First-principles data

Formula, Space group, System, Theory, Remark, Relative energy (reference: run with ferromagnetic initial moments) [meV per Co atom]
Ba3SrCo4O12, #6, NM calculation, r2SCAN, doubtful: it includes the strain energy of another functional's geometry, 211.8